Calculated properties

SiN(CH₃)₂_ad → N(CH₃)₂_ad + Si_ad on Ti₅Si₃(0001) (mixed Si and Ti termination) by rev-vdW-DF2 (remark: not checked against measurements; the program warned about an electronic state) → reaction energy (each species adsorbed separately) -0.31 eV
OH-terminated α-cristobalite SiO₂(101), 4.9 single SiOH/nm², reaction O-Hf(NEtMe)3* + AcOH → O-Hf(NEtMe)2(OAc)* + HNEtMe (co-reactant's ligand exchange; following O-H* + Hf(NEtMe)4 → O-Hf(NEtMe)3* + HNEtMe; the grafted Hf is bonded to one O and one OH of the surface), 1.63 nm² cell by RPBE//r²SCAN+rVV10 (remark: not checked against measurements; other bonds change too) → reaction energy (from the separated reactants to the adsorbed products, before desorption) -0.62 eV
(2×1)-reconstructed Ge(100) carrying one I on every dimer atom, etch step (*Ge)2(*GeI)GeI + H(g) → Ge-H-Ge, with the radical bridging the two atoms whose bond has parted (H• breaking the Ge-Ge dimer bond), 1.28 nm² cell by r²SCAN+rVV10 (remark: not checked against measurements; other bonds change too; the product isn't quite the equation's) → reaction energy (from the separated reactants to the product, at the best site found) -1.28 eV
a-GeSe, reaction Ge-Se + H2O → Ge-OH + H-Se of one molecule with one Ge-Se bond, at one 2.37 Å bond picked as typical, with the attacked Ge bonded to 2 Se and 2 Ge, and the leaving Se to 2 Ge at an angle of 107° to the bond by r²SCAN+rVV10 (remark: this method missed its lab check on reaction energies; a learned potential made the glass) → reaction energy (from the free gas and the empty glass, negative if favourable) 0.95 eV